Simulation summary

Within r²SCAN+rVV10, an isolated slab with 8 metal-atom layers built from bulk ferroelectric Pca21 Hf0.5Zr0.5O2 in the (101) orientation (polar axis [001], Hf planes alternating with Zr planes, O → 2 F substitution at a coverage of 2 per 37 Å² on each surface) (remark: not checked against measurements; it may have no barrier to the lower form; only metastable) is found to have a spacing between cation layers 7 and 8 (counted from the polarization's positive face) of 1.742 Å.
Within r²SCAN+rVV10, an isolated slab with 8 metal-atom layers built from bulk ferroelectric Pca21 ZrO2 in the (011) orientation (1 by 2 cell, polar axis c, positive face gains 1 F⁻ and negative face has as many O swapped out for F per 76 Å² cell) (remark: not checked against measurements; it may have no barrier to the lower form; only metastable) is found to have a spacing between cation layers 7 and 8 (counted from the polarization's positive face) of 1.559 Å.
a free-standing (101) film of 8 cation layers cut from polar orthorhombic (Pca21) HfO2 (polar axis c, at -1.5% biaxial strain, with 1 × (OH⁻ added on the positive face and H⁺ added on the negative face) per 35 Å² cell) was studied in r²SCAN+rVV10 (remark: not checked against measurements), where its spacing between cation layers 7 and 8 (counted from the polarization's positive face) equals 1.653 Å.